1. Pd₂TeSe₃ (P2₁), uniaxial strain ∥ [001]: +0.5%: DFT (PBEsol) density of states within about 0.4 eV of the Fermi level 0.562 states/eV per atom, energy relative to the unstrained cell 0.082 meV/atom, uniaxial stress, positive in tension 0.288 GPa
2. Hf₂GeSiO₈ (C2/m): HSEsol theoretical smallest direct gap 3.248 eV
3. Pd₄GeSi (P-6), under biaxial strain of -0.75% in the (0001) plane: MACE-MPA-0 (machine-learned potential) volume 14.9 Å³ per atom
4. Zn4SnSiO8 (F-43m): HSEsol theoretical smallest direct gap 3.222 eV
5. MoGeSi (Cmcm), +2% biaxial strain in the (010) plane, other dimensions held: PET-MAD-S 1.6 (machine-learned potential) energy relative to the unstrained cell 15.76 meV/atom, mean in-plane stress, positive in tension 8.681 GPa
6. Na₂BiSbO₄ (C2), C2 ordering, 100% unlike pairs: PBEsol+D3(BJ) (remark: doubtful: it relaxed to a cell whose proportions differ from the given one's by over 8%) volume 14.2 Å³ per atom
7. PtGe2 (Pnnm): DFT (PBE) density of states within about 0.2 eV of the Fermi level 0.363 states/eV per atom
8. Li₂AuCl₃ (P-3m1): DFT (PBEsol) energy of formation -1.15 eV per atom